DFT results

## S substituting for Si at the Σ5 (310)[001] symmetric tilt grain boundary in fluorite CoSi2, solute coverage 1.12 atoms/nm²
r2SCAN meta-GGA results
remark: a lower structure may exist
minimum S–Co separation: 2.16 Å
minimum S–Si separation: 2.30 Å
Bader-analysis charge state of the sulfur solute (negative = electrons gained): -1.23 e
grain boundary expansion relative to the clean boundary, measured along the boundary normal: -0.01 Å